HSE06 predicts that V3Rh5 (Amm2) has an atomic volume of 13.2 A^3/atom.

r2SCAN gives a neutral Mn-on-Nb antisite (next to 12 Mn, 3 Nb and 1 W) in Nb3WMn8 (P3m1) (36-atom cell) (remark: doubtful) a mean radial displacement of the defect's first coordination shell (positive outward) of -0.035 angstrom and a largest displacement of a host atom of 0.051 angstrom.

HSE03 gives the TaRh2Al (110) surface (P4/mmm) (8.1-Å-thick slab) an electronic DOS in a window of about ±0.2 eV centered on the Fermi energy of 0.631 states/eV per atom.

PBE0 predicts that the V_Te^0 defect (site 2 of 3) in ordered In0.25Ga0.75Te0.75S0.25 (P3m1) (32-site supercell) has a calculated largest gap near EF of 1.262 eV and a calculated electronic gap between occupied and empty levels of 1.262 eV.

vdW-DF2 predicts that Ba4CaZn (P4/mmm) (remark: doubtful: it includes the strain energy of another functional's geometry) has a formation energy of -0.10 eV/atom.

r2SCAN predicts that the Pd_Cr^0 defect in CrPd9Cu2 (P4/mmm) (48-site supercell, all Δμ = 0 relative to the elemental phases) (remark: not the ground state) has a formation enthalpy of 0.49 eV.

r2SCAN+SOC gives Pt substituting for Pd in PdTl2 (I4/mcm) (1 in 8) an electronic DOS in a window of about ±0.4 eV centered on the Fermi energy of 0.411 states/eV per atom.

HSE06 gives the MnFeS3 (010) surface (P2_1/m) (8.1-Å-thick slab) (remark: doubtful) a vacuum work function of 5.35 eV.

r2SCAN predicts that the Cr2FeAl (110) surface (F-43m) (4.0-Å-thick slab) (remark: doubtful) has an electronic DOS in a window of about ±0.2 eV centered on the Fermi energy of 0.671 states/eV per atom, a spin polarisation near the Fermi level of 1.03 % and a largest local spin magnetic moment μ_spin of 3.578 μB.

HSE06 gives the V_O^0 defect (site 4 of 7) in ThTa2O7 (P-1) (40-site supercell) a calculated electronic gap between occupied and empty levels of 0.000 eV.

r2SCAN+SOC gives the PtCuZn3 (001) surface (C2/c) (4.3-Å-thick slab) a vacuum work function of 4.60 eV.

PBEsol predicts that the Cs2PdI2Cl4 (100) surface (I4/mmm) (12.1-Å-thick slab) has a surface energy σ of 0.14 J m-2.

HSE06 predicts that the V_Ir^0 defect in ZrIr2Pt (P4/mmm) (32-site supercell) has an electronic DOS in a window of about ±0.4 eV centered on the Fermi energy of 0.402 states/eV per atom.

HSE06 gives the Ge_Al defect in Hf3Rh2CuGaAl2 (Cm) (site fraction 1/6) (remark: doubtful: the average over energy may be far from the value at the Fermi level itself, and can even change the other way) an electronic DOS in a window of about ±0.4 eV centered on the Fermi energy of 0.242 states/eV per atom.

PET-OMat-S (machine-learned potential) predicts that ZrCr6Ge6 (P6/mmm) has a lowest q = 0 optical phonon frequency ν_opt (minus sign if imaginary) of 103.2 cm^-1.

r2SCAN+D3(BJ)-ATM gives the As_Se defect (site 5 of 5) in Mg2Cd4Se5Te (P1) (site fraction 1/20) a calculated largest gap near EF of 1.278 eV and a calculated electronic gap between occupied and empty levels of 0.000 eV.

r2SCAN+D3(BJ)-ATM+SOC gives the Cu3Au-type Pt3Sn (311) surface (6.0-Å-thick slab) (remark: doubtful: it includes the strain energy of another functional's geometry) a surface energy σ of 1.87 J m-2.

WC gives the (100) surface of CdHg2S3 (Imm2) (6.2 Å film) an electron affinity χ of 4.25 eV.

rVV10 predicts that the N_S defect (site 6 of 8) in Hf2ZrTaS8 (Cm) (site fraction 1/16) has an electronic DOS in a window of about ±0.4 eV centered on the Fermi energy of 0.220 states/eV per atom.

r2SCAN+rVV10 predicts that the Pd2NiTe6 (10-10) surface (P-31m) (17.9-Å-thick slab) has a vacuum work function of 4.78 eV.

r2SCAN+SOC gives the Ga_Zn defect in MgYAu2Zn2 (P-3m1) (site fraction 1/12) an electronic DOS in a window of about ±0.4 eV centered on the Fermi energy of 0.429 states/eV per atom.

HSE06 gives the La4CSe3 (110) surface (P2/c) (10.7-Å-thick slab) (remark: doubtful: it includes the strain energy of another functional's geometry) a surface energy σ of 0.78 J m-2.

PBEsol predicts that Na2MnH6 (Fm-3m) has an atomic volume of 10.7 A^3/atom.

HSE06 predicts that the Sc_Sr^0 defect in SrScCuSeTe2 (Cmcm) (36-site supercell, all Δμ = 0 relative to the elemental phases) (remark: doubtful: it includes the strain energy of another functional's geometry) has a formation enthalpy of 2.28 eV.